Simulation summary

Calculations on Tl2Pb2O3 (P21/c) with r2SCAN meta-GGA yield a bulk modulus of 23 GPa.
Calculations on MgRu2O6 (P42/mnm) with r2SCAN meta-GGA yield a bulk modulus of 203 GPa.
With r2SCAN meta-GGA, we obtain for tetragonal CaLaC4 (calcium lanthanum carbide) (I4_1/amd) a bulk modulus of 81 GPa.
With r2SCAN meta-GGA, we obtain for orthorhombic LaScTe3 (lanthanum scandium telluride) (Pnma) a bulk modulus of 48 GPa.
With GGA-PBEsol, we obtain for cubic Ca3GeCl3 (Pm-3m) a bulk modulus of 37 GPa.
Calculations on Be2GeTe3 (R3m) with r2SCAN+rVV10 yield a bulk modulus of 53 GPa.
With r2SCAN meta-GGA, we obtain for monoclinic YCo2Si2 (yttrium cobalt silicide) (C2/m) a bulk modulus of 135 GPa.
With r2SCAN+U, we obtain for rhombohedral HfVO3 (hafnium vanadium oxide) (R3c) a bulk modulus of 182 GPa.
Calculations on monoclinic K14TlY10Sc5S30 (C2) with r2SCAN meta-GGA yield a bulk modulus of 49 GPa.
With r2SCAN meta-GGA, we obtain for tetragonal ScNb3O8 (scandium niobium oxide) (P-4m2) a bulk modulus of 180 GPa.
Calculations on Mg5Te4Se (P3m1) with r2SCAN+rVV10 yield a bulk modulus of 40 GPa.
Calculations on RhAsTe (P213) with r2SCAN meta-GGA yield a bulk modulus of 129 GPa.
Calculations on orthorhombic HgZn2Se3 (mercury zinc selenide) (Imm2) with r2SCAN meta-GGA yield a bulk modulus of 60 GPa.
Calculations on Ag2Zn2Fe(PO4)3 (C2/c) with r2SCAN+U yield a bulk modulus of 132 GPa.
With r2SCAN meta-GGA, we obtain for cubic intermetallic Li2PtIn (F-43m) a bulk modulus of 81 GPa.
With r2SCAN+rVV10, we obtain for tetragonal LaTh3Te4 (lanthanum thorium telluride) (P4/mmm) a bulk modulus of 79 GPa.
Calculations on Li2ScZrSb8O15N (C2) with r2SCAN+rVV10 yield a bulk modulus of 52 GPa.
With r2SCAN meta-GGA, we obtain for monoclinic LaNbO4 (lanthanum niobium oxide) (C2/c) a bulk modulus of 114 GPa.
Calculations on monoclinic NaPb2Mn2V3O12 (C2/c) with r2SCAN+U yield a bulk modulus of 82 GPa.
With r2SCAN+U, we obtain for rhombohedral LiCr(CO3)2 (R-3) a bulk modulus of 85 GPa.
Calculations on orthorhombic RhWO4 (rhodium tungsten oxide) (Cmmm) with r2SCAN+U yield a bulk modulus of 261 GPa.
Calculations on KNbMo2Si6N12 (P-62m) with r2SCAN meta-GGA yield a bulk modulus of 112 GPa.
With r2SCAN meta-GGA, we obtain for hexagonal intermetallic MoOs6 (P6_3/m) a bulk modulus of 403 GPa.
Calculations on monoclinic NaInP (sodium indium phosphide) (C2/m) with r2SCAN meta-GGA yield a bulk modulus of 35 GPa.